First-principles data

wz-GaN:Ca,Nb with 4.17% Ca and 2.08% Nb as percentages of all cation sites, cell and ions relaxed to zero stress, one Ga45Ca2NbN48 SQS cell, single ferroelectric domain by r²SCAN+rVV10 (remark: not checked against measurements) => elastic tensor component C11 334 GPa, elastic tensor component C12 134 GPa, elastic tensor component C13 104 GPa, elastic tensor component C33 355 GPa, elastic tensor component C44 88 GPa
β-gallium sesquioxide, defect pair of N replacing O and Ti replacing Ga, global-minimum configuration found for each charge state by DFT (r2SCAN) (remark: the pair may not be bound; not checked against measurements) => (+1/+2) defect level above the top of the valence band 0.32 eV, d(E_T − E_V)/dp, +2/+1 level -11 meV/GPa, pressure coefficient of E_C − ε(+2/+1) 56 meV/GPa
CH3CHCH2 adsorbed on C54-TiSi2(111) with Si termination by r²SCAN+rVV10//rev-vdW-DF2 (remark: the same calculation in rev-vdW-DF2 missed its lab check) => adsorption energy ΔE_ads (exothermic negative) -0.85 eV, E_form using CH4 gas and H2 gas as references 2.32 eV
amorphous Si3N4 with 4.3 NH2 and 4.3 NH per nm², etch step (*N)3Si(NH2) + HF(g) + H2O(g) → (*N)2SiF(NH2) + *NH + H2O(g) (HF breaking the Si-N back bond, with H2O as the proton's relay), at the Si that starts bonded to N at 1.73, N at 1.73, N at 1.79 and N at 1.79 Å, whose 1.79 Å bond breaks, 1.16 nm² cell by HSE06-D3(BJ)//r²SCAN+rVV10 (remark: one patch of a glass that a learned potential made; one site of one small amorphous model; the surface is metastable, as it has a lower form) => theoretical electronic band gap of the thin slab prior to the step, with surface states included 4.34 eV, highest occupied orbital energy of the initial slab on the absolute vacuum scale -5.17 eV, energy of the lowest unoccupied state of the initial slab, referenced to vacuum -0.83 eV
cubic rhenium monosilicide (#198), relaxed using the r2SCAN functional by hybrid DFT (HSE06) => G/A (ballistic) across (001) 0.521 ×10¹⁵ S/m², G/A (ballistic) across (110) 0.494 ×10¹⁵ S/m², G/A (ballistic) across (111) 0.503 ×10¹⁵ S/m²
the reaction SiBr(CH3)3* → SiBr(CH3)2* + CH3* on Mo(110) by harmonic transition-state theory on RPBE//rev-vdW-DF2 (remark: the path may rise further; only an estimate, as no saddle converged; further bonds break past the saddle; the reactant is unbound in this method, so this means little) => log10 of the rate constant of the forward reaction in s⁻¹ at 200 °C 0.4, log10 of the rate constant of the forward reaction in s⁻¹ at 300 °C 2.6, log10 of the rate constant of the forward reaction in s⁻¹ at 400 °C 4.2
unimolecular decomposition CF3COOH⁻ → HOCO + CF3⁻ in vacuum, parent molecule: trifluoroacetic acid by ωB97M-V//ωB97X-D3(BJ) (remark: not checked against measurements; the ion is at best metastable) => dissociation energy (T = 0 K) 2.06 eV
gas-phase ligand exchange Ru(CH3)Cp(CO)2 + AlH3 → RuH(CH3)(CO)2 + AlH2Cp by r²SCAN-D4//ωB97X-D3(BJ) (remark: not checked against measurements) => H(TS) − ΣH(isolated starting reactants) at 298 K for step 2 of 2 on the singlet path -22.9 kJ mol⁻¹